First-principles data

Si: silicon with 3 O added and 1 Si removed, structure 662f5d / PBEsol / ΔE vs. initial structure 0.23 eV
HfO2: monoclinic HfO2 with 3 H added, in charge state +1, structure a9db79 / PBEsol / ΔE vs. initial structure -0.76 eV